Within LDA, Pb2OF2 (No. 12) (on the lattice of Sn2OF2) is found to have a hole eff. mass (directional harmonic avg.) of 0.790 mₑ.